formula & symmetry & system & theory & remark & result & measured \\
\hline
NiIn3 & P42/mnm & - & DFT-PBEsol & - & formation energy from the elements -0.09 eV/atom & - \\
Zr3CoSi3 & C2/m & neutral Zr-site vacancy (10-fold site), supercell size: 42 atoms & DFT-r2SCAN & - & density of states N(E) averaged over approximately E_F ± 0.4 eV 0.505 states/eV per atom & - \\
VCrMnGe (110) & F-43m & 8.1-Å-thick slab & DFT-r2SCAN & doubtful & average nearest-neighbor distance 2.515 Å; film thickness measured between the outermost atomic centers 6.800 Å; minimum atomic pair distance r_min 2.505 Å & - \\
HfPdCuGa & F-43m & Zr incorporated on the Hf sublattice, on 1 of 8 sublattice sites & DFT-HSE06 & - & density of states N(E) averaged over approximately E_F ± 0.4 eV 0.275 states/eV per atom & - \\
4H-Ge & P6_3/mmc & Br on a lattice site (site 2 of 2), on 1 of 32 sublattice sites & DFT-r2SCAN & doubtful: the cell, or its vacuum, may be too small for this result & energy of substitution 1.54 eV & - \\
pyrite-type RuS2 & Pa-3 & - & HSE06@PBE & - & calculated E_g 1.45 eV & band gap 1.38 eV \\
Sr5CaZn6 & C2/m & Hf incorporated on the Sr sublattice (site 3 of 3), on 1 of 15 sublattice sites & r2SCAN+SOC & doubtful: it includes the strain energy of another functional's geometry & energy of substitution 0.55 eV & - \\
MgMn2O8 & - & two-dimensional crystal & HISS & - & ionization potential 10.01 eV & - \\
Ti4FeRh (110) & P4/mmm & 4.2-Å-thick slab & vdW-DF2 & doubtful: it includes the strain energy of another functional's geometry & γ_surf 1.74 J/m2 & - \\
MnAl (101) & P4/mmm & 12.8-Å-thick slab & mBEEF & - & density of states N(E) averaged over approximately E_F ± 0.2 eV 0.578 states/eV per atom; spin polarization near the Fermi level -39.36 %; maximum site-projected spin moment 3.420 μ_B & - \\
V3Mo2Rh & P4/mmm & neutral Mo-site vacancy, 24-atom host supercell, chemical potentials taken from the elemental phases & DFT-HSE06 & doubtful: it includes the strain energy of another functional's geometry & E_f 3.54 eV & - \\
ZrSn3Se8 & P2/m & As incorporated on the Se sublattice (site 1 of 3), on 1 of 16 sublattice sites & r2SCAN+D3(BJ) & - & energy of substitution 2.33 eV & - \\